First-principles data

compound, system, method, remark, result
clean W(110) surface, "surface W atom (bonded to 10 W, and to Si of the adsorbate; level with the adsorbate-free surface's top heavy atom; W-W 2.70 to 3.19 Å, W-adsorbate Si 2.75 Å) beside reacted SiI4 (split into Si (on W) and 4 × I (on W)), coverage 0.88 per nm²", r²SCAN ΔSCF on r²SCAN+rVV10 geometries, "its lab check passed, but had no case like this; other products may be lower", "W 4f7/2 binding energy (referenced to the Fermi level, calibrated to one measured line) 31.26 eV; W 4f7/2 relative binding energy (substrate line set to zero) -0.13 eV; initial-state component of the W 4f7/2 binding energy shift with respect to the substrate line 0.04 eV; ΔBE_final(W 4f7/2) vs. substrate peak -0.17 eV"
amorphous Al2O3 between W(110) electrodes, W atom (bonded to 9 W at 2.68 to 3.21 Å and 1 Al at 2.78 Å; in the electrode's outer plane) in a stack, LAK ΔSCF on r²SCAN geometries, "atoms' shifts narrowly missed their lab check; one small model of the interface; the stack has a lower, rebuilt form", "W 4f7/2 BE (vs. EF, calibrated to one measured line) 30.90 eV; W 4f binding energy shift relative to the average peak position in the electrode interior -0.28 eV"
pristine wurtzite ZnO(101̄0), "W atom (in F5W; bonded to 5 F, and to O of the surface) of the adsorbed product of the step WF6 → WF5* + F*, coverage 0.75 per nm²", PBEsol ΔSCF on r²SCAN+rVV10 geometries, "its lab check passed, but had no case like this; its calibration, in a metal, may not carry over; the product may have lower forms; less sure, as electrons probably drifted into a level that the hole pulls down; functionals disagree widely; less sure for a transition metal in a compound", "W 4f7/2 core-level binding energy (CLBE, from the surface's pre-adsorption vacuum level, aligned to one measured peak) 41.24 eV"
am-InGaZnO₄ with a surface OH concentration of 6.9 per nm², "W atom (in C8H18N2W; bonded to 2 N, and to 2 O of the surface) of the adsorbed product of the step O-H* + O-W(NtBu)2(NMe2)* → (O)2W(NtBu)2* + HNMe2 (earlier: W(NtBu)2(NMe2)2 binds at O-H and loses NMe2 as HNMe2), coverage 0.86 per nm²", r²SCAN ΔSCF on r²SCAN+rVV10 geometries, "its lab check passed, but had no case like this; one small patch, and a learned potential made the glass; the surface is metastable, as it has a lower form; its calibration, in a metal, may not carry over; the product may have lower forms; less sure for a transition metal in a compound", "W 4f7/2 core-level binding energy (CLBE, from the surface's pre-adsorption vacuum level, aligned to one measured peak) 38.62 eV"
"hydroxylated β-Ga2O3(010), with 5.8 terminal OH and 5.8 bridging OH per nm²", "W atom (in F5W; bonded to 5 F, and to O of the surface) of the adsorbed product of the step O-H* + WF6 → O-WF5* + HF, coverage 0.73 per nm²", PBEsol ΔSCF on r²SCAN+rVV10 geometries, "its lab check passed, but had no case like this; its calibration, in a metal, may not carry over; the product may have lower forms; less sure, as electrons probably drifted into a level that the hole pulls down; functionals disagree widely; less sure for a transition metal in a compound", "W 4f7/2 core-level binding energy (CLBE, from the surface's pre-adsorption vacuum level, aligned to one measured peak) 41.83 eV"